At the DD-r²SCANH level, Ba<sub>3</sub>CaGe<sub>2</sub>O<sub>8</sub> (P-3m1, No. 164) shows a calculated maximum gap around the Fermi energy of 7.395 eV and a calculated energy gap between occupied and unoccupied states of 7.395 eV. At the HSE06 level, Si substituting for As (site 4 of 4) in In6GaP3As4 (R3m) (1 in 16) shows a calculated maximum gap around the Fermi energy of 0.369 eV and a calculated energy gap between occupied and unoccupied states of 0.000 eV. At the r²SCAN+rVV10 level, In<sub>3</sub>Ga<sub>2</sub>N<sub>5</sub> (Imm2, No. 44) shows a calculated maximum gap around the Fermi energy of 0.447 eV and a calculated energy gap between occupied and unoccupied states of 0.447 eV. According to mBEEF, an I atom occupying a Se lattice site (site 1 of 3) in BaYBSe<sub>4</sub> (P2<sub>1</sub>/m, No. 11) (1 in 16) has a calculated maximum gap around the Fermi energy of 0.910 eV and a calculated energy gap between occupied and unoccupied states of 0.910 eV. According to vdW-DF3-opt1, stannite-type ZnCu$_{2}$GeS$_{4}$ has a calculated maximum gap around the Fermi energy of 0.358 eV and a calculated energy gap between occupied and unoccupied states of 0.358 eV. Experimentally, ZnCu2GeS4 (I-42m) has a band gap of 2.25 eV (stannite, 300 K, direct). According to GW (G0W0@r²SCAN), As substituting for O (site 1 of 5) in BaMgTe2O7 (Ama2) (1 in 28) has a calculated maximum gap around the Fermi energy of 2.058 eV and a calculated energy gap between occupied and unoccupied states of 2.058 eV. According to GGA-PBEsol, neutral antisite Sn on the Ge sublattice in Sn<sub>2</sub>Ge<sub>3</sub>SiN<sub>8</sub> (R3m, No. 160) (28-atom cell) has a calculated maximum gap around the Fermi energy of 1.380 eV and a calculated energy gap between occupied and unoccupied states of 1.380 eV. At the r²SCAN+SOC level, CdHgS<sub>2</sub> (I-42d, No. 122) shows a calculated maximum gap around the Fermi energy of 0.613 eV and a calculated energy gap between occupied and unoccupied states of 0.613 eV.